| crystal | space group | functional | result |
|---|---|---|---|
| AuAg | P-3m1 | LDA (VWN) | mean density of states in a window of roughly ±0.2 eV centred on EF 0.291 states/eV per atom; average electron speed at the Fermi level 12.52 10⁵ m/s |
| Ca6Mg2N | Fm-3m | DFT-HSE06 | mean density of states in a window of roughly ±0.2 eV centred on EF 0.671 states/eV per atom |